amorphous indium gallium oxide with an atomic In:Ga ratio of 2:1, In atom (bonded to 6 O; 3.30 Å from the defect) at an O vacancy (charge +2; the missing O was bonded to 3 Ga; nearest metals Ga at 2.2 Å, Ga at 2.5 Å, Ga at 2.6 Å, Ga at 2.8 Å and Ga at 3.1 Å)
functional: HSE06 on r²SCAN geometries
remark: such values missed their lab check, which had only other elements; a learned potential made the glass; the structure isn't a minimum in HSE06; the sign means little, as η is near 1
quadrupole coupling C_Q of ¹¹⁵In: -164 MHz

In2O3 in the amorphous state, In atom (bonded to 6 O; 3.48 Å from the defect) at an O vacancy holding two H (charge 0; as two H on metals; the missing O was bonded to 4 In; nearest metals In at 2.1 Å, In at 2.2 Å, In at 2.4 Å, In at 2.9 Å and In at 3.9 Å)
functional: HSE06 on r²SCAN geometries
remark: such values missed their lab check, which had only other elements; a learned potential made the glass
quadrupole coupling C_Q of ¹¹⁵In: 135 MHz

amorphous In-Ga-Zn-O (In:Ga:Zn = 10:1:1), In atom (with a share of the trapped electrons; neighbours O at 2.18, 2.19 and 2.29 Å; H at 1.86 Å; nearest metal Ga at 2.76 Å; 1.4 Å from the defect) at an O vacancy with one H 2.5 Å away (charge -1; as H on metal; the missing O was bonded to 2 In and 1 Ga; the metals nearest to the vacant site are In at 1.4 Å, Ga at 1.6 Å, In at 2.2 Å, In at 3.2 Å and In at 3.5 Å)
functional: DFT-r2SCAN
remark: such values missed their lab check, which had only other elements; a learned potential made the glass; metals trap two of the electrons, and in HSE06 such forms are almost never as stable as charge +1
quadrupole coupling C_Q of ¹¹⁵In: 192 MHz
field-gradient asymmetry η: 0.24

amorphous In-Ga-Zn-O (In:Ga:Zn = 1:2:1), In atom (with a share of the trapped electrons; neighbours O at 2.04, 2.17 and 2.20 Å; nearest metal Ga at 2.85 Å; 1.79 Å from the defect) at an O vacancy (charge 0; the missing O was bonded to 1 In, 1 Ga and 1 Zn; nearest metals Ga at 1.7 Å, In at 1.8 Å, Zn at 1.9 Å, Ga at 3.7 Å and In at 4.0 Å)
functional: DFT-r2SCAN
remark: such values missed their lab check, which had only other elements; a learned potential made the glass; the sign means little, as η is near 1
quadrupole coupling C_Q of ¹¹⁵In: -331 MHz
field-gradient asymmetry η: 0.93

amorphous indium zinc oxide with an atomic In:Zn ratio of 2:1, In atom (bonded to 5 O at 2.06 to 2.28 Å), defect-free, quenched sample 5
functional: r²SCAN with semicore states
remark: such values missed their lab check, which had only other elements; a learned potential made the glass
quadrupole coupling C_Q of ¹¹⁵In: -233 MHz

amorphous In-Ga-Zn oxide (In:Ga:Zn = 3:2:1), In atom (bonded to 6 O at 2.06 to 2.51 Å), defect-free, quenched sample 5
functional: LAK on r²SCAN geometries
remark: such values missed their lab check, which had only other elements; a learned potential made the glass
quadrupole coupling C_Q of ¹¹⁵In: -220 MHz

amorphous In-Ga-Zn-O (In:Ga:Zn = 1:1:4), In atom (bonded to 6 O; 3.94 Å from the defect) at interstitial H (charge -1; as H on metal; nearest metals Zn at 1.8 Å, Ga at 1.8 Å, Zn at 2.2 Å, Zn at 2.5 Å and Zn at 2.7 Å)
functional: HSE06 on r²SCAN geometries
remark: such values missed their lab check, which had only other elements; a learned potential made the glass; usually not the lowest form at this charge
quadrupole coupling C_Q of ¹¹⁵In: -184 MHz

amorphous In-Ga-Zn-O (In:Ga:Zn = 3:1:1), In atom (bonded to 5 O; to 6 O without the defect; 2.51 Å from the defect) at an O vacancy with one H 3.4 Å away (charge -1; as H on metal; the missing O was bonded to 2 In, 1 Ga and 1 Zn; the metals nearest to the vacant site are In at 1.9 Å, In at 1.9 Å, In at 2.5 Å, Zn at 2.5 Å and Ga at 3.3 Å)
functional: DFT-r2SCAN
remark: such values missed their lab check, which had only other elements; a learned potential made the glass; metals trap two of the electrons, and in HSE06 such forms are almost never as stable as charge +1
quadrupole coupling C_Q of ¹¹⁵In: -234 MHz
field-gradient asymmetry η: 0.21

amorphous indium gallium oxide with an atomic In:Ga ratio of 1:5, In atom (bonded to 6 O; to 5 O without the defect; 2.78 Å from the defect) at interstitial H (charge +1; as a hydroxyl; nearest metals Ga at 2.5 Å, Ga at 2.6 Å, In at 2.8 Å, Ga at 2.8 Å and Ga at 2.8 Å)
functional: LAK on r²SCAN geometries
remark: such values missed their lab check, which had only other elements; a learned potential made the glass; includes a lasting rearrangement of the glass
quadrupole coupling C_Q of ¹¹⁵In: -104 MHz

amorphous In-Ga oxide (In:Ga = 1:2), In atom (bonded to 5 O at 2.05 to 2.19 Å), defect-free, quenched sample 4
functional: r²SCAN with semicore states
remark: such values missed their lab check, which had only other elements; a learned potential made the glass
quadrupole coupling C_Q of ¹¹⁵In: 180 MHz

amorphous InGaZnO4 cooled from the melt at 3 K/ps, In atom (bonded to 5 O at 2.04 to 2.52 Å), defect-free, quenched sample 6
functional: LAK on r²SCAN geometries
remark: such values missed their lab check, which had only other elements; a learned potential made the glass
quadrupole coupling C_Q of ¹¹⁵In: -258 MHz

amorphous indium zinc oxide with an atomic In:Zn ratio of 5:1, In atom (with a share of the trapped electrons; neighbours O at 2.09, 2.12, 2.18 and 2.25 Å; nearest metal In at 2.94 Å; 1.93 Å from the defect) at an O vacancy with one H 2.8 Å away (charge -1; as H on metal; the missing O was bonded to 3 In; the metals nearest to the vacant site are In at 1.5 Å, In at 1.9 Å, In at 2.3 Å, In at 2.8 Å and In at 3.4 Å)
functional: HSE06 on r²SCAN geometries
remark: such values missed their lab check, which had only other elements; a learned potential made the glass; metals trap two of the electrons, and in HSE06 such forms are almost never as stable as charge +1; the sign means little, as η is near 1
quadrupole coupling C_Q of ¹¹⁵In: -187 MHz
field-gradient asymmetry η: 0.95

amorphous In-Ga-Zn-O (In:Ga:Zn = 2:1:2), In atom (neighbours O at 2.02, 2.11, 2.14 and 2.23 Å; nearest metal Ga at 2.95 Å; 2.4 Å from the defect) at an O vacancy (charge +2; the missing O was bonded to 2 In and 1 Ga; nearest metals Ga at 2.0 Å, In at 2.4 Å, In at 2.4 Å, Zn at 3.1 Å and Ga at 3.3 Å)
functional: HSE06 on r²SCAN geometries
remark: such values missed their lab check, which had only other elements; a learned potential made the glass
quadrupole coupling C_Q of ¹¹⁵In: -327 MHz
field-gradient asymmetry η: 0.46

amorphous In-Ga-Zn-O (In:Ga:Zn = 2:3:1), In atom (bonded to 6 O; 3.91 Å from the defect) at interstitial H (charge -1; as H on metal; nearest metals In at 1.7 Å, In at 3.0 Å, Ga at 3.1 Å, Ga at 3.3 Å and Ga at 3.6 Å)
functional: DFT-r2SCAN
remark: such values missed their lab check, which had only other elements; a learned potential made the glass; usually not the lowest form at this charge
quadrupole coupling C_Q of ¹¹⁵In: -86 MHz
field-gradient asymmetry η: 0.86

amorphous In-Ga-Zn-O (In:Ga:Zn = 4:1:1), In atom (bonded to 6 O at 2.10 to 2.28 Å), defect-free, quenched sample 7
functional: LAK on r²SCAN geometries
remark: such values missed their lab check, which had only other elements; a learned potential made the glass
quadrupole coupling C_Q of ¹¹⁵In: -246 MHz

amorphous indium zinc oxide with an atomic In:Zn ratio of 1:2, In atom (bonded to 5 O; 3.71 Å from the defect) at an O vacancy holding two H (charge 0; as two H on metals; the missing O was bonded to 2 In and 1 Zn; nearest metals Zn at 1.8 Å, In at 1.9 Å, In at 2.4 Å, In at 3.1 Å and Zn at 3.6 Å)
functional: HSE06 on r²SCAN geometries
remark: such values missed their lab check, which had only other elements; a learned potential made the glass
quadrupole coupling C_Q of ¹¹⁵In: 156 MHz